diamond (C), +3.38% shear strain between [001] and [110] by r2SCAN+D3(BJ)-ATM -> wavenumber of the lowest-lying optical phonon at the Brillouin zone centre (negative if imaginary) 1281 cm⁻¹, average high-frequency dielectric constant 5.804, zero-frequency electronic refractive index (directional average) 2.409 [measured: unstrained C (diamond, Fd-3m): electronic permittivity 5.7, refractive index 2.417 (white light)]
Fe3Ga (Immm), -1% uniaxial strain along [010] by r2SCAN -> wavenumber of the lowest-lying optical phonon at the Brillouin zone centre (negative if imaginary) 143.2 cm⁻¹
TaZr3CN3 (P4mm) by r2SCAN -> average volume per atom 11.9 Å3/atom
YNi2Zn (P63/mmc) by PBEsol -> bulk modulus 99 GPa
Cu2HgPbSSe3 (Cm), on the lattice of Cu2HgGeSSe3 by PBEsol -> wavenumber of the lowest-lying optical phonon at the Brillouin zone centre (negative if imaginary) 11.99 cm⁻¹
Hg5AuCu2 (I4/mmm) by r2SCAN+SOC -> N(E) within ~0.4 eV of EF 0.312 states/eV per atom
CaIr3B (Pm-3m) by HSEsol -> theoretical energy band gap 0.00 eV
Ba6Se3TeS2 (C2/m) by r2SCAN -> lattice parameter a 14.83 Å, lattice parameter b 6.672 Å, c-axis length 9.390 Å, calculated density 4.720 g/cm^3, nearest-neighbor distance averaged over all atoms 3.250 Å, cell angle beta (conventional cell) 108.4 deg